Simulation summary

formula	space group	case	theory	result
V15W	No. 65	neutral vanadium vacancy defect (site 4 of 7), 32-atom cell	HISS	electronic density of states near the Fermi level (within about 0.4 eV) 1.007 states/eV per atom
Sc2AsSb	P63/mmc	Bi substituting for Sb, 1 in 8	PBEsol	substitution energy 0.50 eV
CsCrSe2	R-3m	(11-20) surface, 9.6 Å film	r²SCAN	magnetization M 0.75 μB/atom
Pd3In	Pmmn	(100) surface, 6.9 Å film	PBEsol	electron work function 4.86 eV
fluorite CeO2	-	C dopant on an O site, 6.25% C	PBEsol+D3(BJ)	net magnetic moment of the simulation cell (spin only) 2 μB; largest local magnetic moment (spin contribution) 0.446 μB
ZnMoO4	P2/c	(110) surface, 7.2 Å film	PBEsol	ionization potential (IP) 7.96 eV
LuTeH	No. 187	(11-20) surface, 9.6 Å film	r²SCAN	surface energy per unit area 0.79 J m-2
Ta2TiMo5	No. 69	-	r²SCAN	ρ_calc 11.45 g/cm3; average nearest-neighbour interatomic distance 2.744 Å; average distance from Ti to its 8 nearest neighbors 2.741 Å